Simulation summary

Calculations on the formation of W(s), 2 BF3(g) and 3 H2(g) from WF6(g) and B2H6(g) with ωB97M-V with measured sublimation enthalpies (remark: this method missed its lab check) yield a ΔHr at 298 K of -4.98 eV. With CCSD(T) with measured sublimation enthalpies, we obtain for the reaction Rh(hfac)(CO)2(g) + 7/8 O2(g) → Rh(s) + 5/4 CF4(g) + 23/4 CO(g) + HF(g) (hfac: hexafluoroacetylacetonate) a ΔHr at 298 K of -2.27 eV.